Calculations on an ultrathin sheet of rhombohedral LuH2Br [R-3m] (2 layers) with rVV10 yield an electron affinity χ of 3.30 eV.

Calculations on Ba2Si3O8 [P21/c] with HSEsol yield a calculated band-gap energy of 6.19 eV.

With r2SCAN+rVV10, we obtain for an ultrathin sheet of orthorhombic SnSi4C3Ge2 [Imm2] (1 layer) a cleavage energy of 0.35 J m⁻².

Calculations on K incorporated on the Rb sublattice (4-fold site) in Rb2PdO2 [Cmc2_1] (substituted fraction x = 1/12) with evGW@r2SCAN yield a calculated width of the largest electronic gap close to E_F of 3.861 eV and a calculated HOMO-LUMO gap of 3.861 eV.

With MVS, we obtain for trigonal Ta2W2S3Se5 [P3m1] a density of states N(E) averaged over approximately E_F ± 0.4 eV of 0.318 states/eV per atom.

Calculations on tetragonal SrCu2Si2 [I4/mmm] with PBEsol yield a density of states N(E) averaged over approximately E_F ± 0.2 eV of 0.318 states/eV per atom.

With optB88-vdW, we obtain for a neutral Zr vacancy in Y3Zr3TaN8 [R-3m] (30-atom cell, from the pure elements) (remark: doubtful: it includes the strain energy of another functional's geometry) a defect formation enthalpy ΔH_f of 7.02 eV.

Calculations on Fe_Rh× in tetragonal FeRh2Al3 [P4/mmm] (24-atom cell, from the pure elements) with LDA (remark: doubtful: it includes the strain energy of another functional's geometry) yield a defect formation enthalpy ΔH_f of 1.77 eV.

With vdW-DF3-opt2, we obtain for Mg3Pt12Ag [P4/mmm] a density of states N(E) averaged over approximately E_F ± 0.4 eV of 0.784 states/eV per atom.

With HSEsol+SOC, we obtain for a neutral Te-on-Ca antisite (site 1 of 2) in Ca2AgTeO6 [P1] (30-atom cell) a density of states N(E) averaged over approximately E_F ± 0.4 eV of 0.184 states/eV per atom.

Calculations on tetragonal ordered InP0.2As0.8 [I4/mmm] with LDA yield a density of states N(E) averaged over approximately E_F ± 0.2 eV of 0.552 states/eV per atom.

With optB86b-vdW, we obtain for orthorhombic Ta6RhPt5 [Immm] (remark: doubtful: it includes the strain energy of another functional's geometry) an enthalpy of formation of -0.63 eV per atom.